DFT results

* a free-standing (100) film of 8 cation layers cut from tetragonal (P42/nmc) HfO2, indexed on a 3.6 × 3.6 × 5.2 Å cell, at +1.5% biaxial strain, bare: PBEsol on r2SCAN+rVV10 geometries (remark: not checked against measurements; the film left that phase as it relaxed, and what it became depends on the search) slab excess energy over the equally strained bulk, divided by the combined area of both faces 1.227 J/m², relative energy (unstrained monoclinic P21/c bulk taken as zero) 511.6 meV per cation, abs(E_vac(top face) − E_vac(bottom face)) 0.00 eV